Q: What does r2SCAN with HSE06 band edges give for Ru3Re on amorphous Al2O3 (remark: a learned potential made the glass; doubtful)?
A: The EF − Ev at the interface is 3.943 eV.

Task: estimate the r2SCAN+rVV10 with HSE06 band edges result for an Al (111) contact to PbI2 monolayer (remark: this method failed a lab check: a barrier's change between two contacts, against spectra).
Answer: EF − Ev at the interface 2.657 eV

Task: estimate the r2SCAN with HSE06 band edges result for a Hf3Pt gate electrode on a-HfO2 (remark: a learned potential made the glass; doubtful).
Answer: EF − Ev at the interface 4.471 eV

Task: estimate the r2SCAN with hybrid band edges result for amorphous BaTiO3 on 4H-SiC (remark: a learned potential made the glass).
Answer: hole injection barrier 2.357 eV

Q: What does r2SCAN+rVV10 with HSE06 band edges give for a Ho (10-10)/Pb2ZrTiO6 (110) [perovskite (100)] stack (remark: this method failed a lab check: a barrier's change between two metals on one substrate; 4f levels left out)?
A: The EF − Ev at the interface is 2.96 eV.

Task: estimate the r2SCAN with HSE06 band edges result for a crystalline Tc gate electrode on a-HfO2 (remark: a learned potential made the glass; doubtful).
Answer: EF − Ev at the interface 3.618 eV

Q: What does r2SCAN with HSE06 band edges give for a crystalline Mo3AlN4 gate electrode on a-HfO2, with 7 interfacial O atoms per nm² (remark: a learned potential made the glass; doubtful)?
A: The EF − Ev at the interface is 4.049 eV.

Task: estimate the r2SCAN with hybrid band edges result for a film of a-Ga0.9Sr0.1O1.45 on GaN (remark: a learned potential made the glass).
Answer: hole injection barrier 1.127 eV

Q: What does r2SCAN with HSE06 band edges give for a Cr3Ir gate electrode on a-SiO2 (remark: a learned potential made the glass; doubtful)?
A: The EF − Ev at the interface is 4.991 eV.

Q: What does r2SCAN with HSE06 band edges give for a crystalline HfMoC2 gate electrode on a-HfSiO4, with 2 interfacial O atoms per nm² (remark: a learned potential made the glass; doubtful)?
A: The EF − Ev at the interface is 3.252 eV.

Task: estimate the r2SCAN with HSE06 band edges result for a crystalline TaAlC2 gate electrode on a-Al2O3 (remark: a learned potential made the glass; doubtful).
Answer: EF − Ev at the interface 3.815 eV

Q: What does r2SCAN with HSE06 band edges give for a crystalline V3WN4 gate electrode on a-HfO2, with 2 interfacial O atoms per nm² (remark: a learned potential made the glass; doubtful)?
A: The EF − Ev at the interface is 3.493 eV.

Task: estimate the r2SCAN with HSE06 band edges result for a largely disordered WY gate electrode on a-HfO2, with 7 interfacial O atoms per nm² (remark: a learned potential made the glass; doubtful).
Answer: EF − Ev at the interface 4.674 eV

Q: What does r2SCAN with HSE06 band edges give for a crystalline Al3Ta gate electrode on a-ZrO2, with 7 interfacial O atoms per nm² (remark: a learned potential made the glass; doubtful)?
A: The EF − Ev at the interface is 4.243 eV.

Task: estimate the r2SCAN with HSE06 band edges result for a largely disordered MoTl gate electrode on a-ZrO2, with 7 interfacial O atoms per nm² (remark: a learned potential made the glass; doubtful).
Answer: EF − Ev at the interface 3.153 eV

Q: What does r2SCAN with HSE06 band edges give for Al3In on amorphous Al2O3 (remark: a learned potential made the glass; doubtful)?
A: The EF − Ev at the interface is 4.681 eV.